Simulation summary

WOCl₄ on bare CoSi₂(111) terminated by a Si-Co-Si trilayer, intact molecule, surface coverage 0.91 nm^-2; r2SCAN+rVV10 (remark: partly dissociated, with a bond stretched by over 18%; at best metastable, as a reacted form is lower in r2SCAN+rVV10); largest W-O bond length change, adsorbed minus free molecule 0.149 Å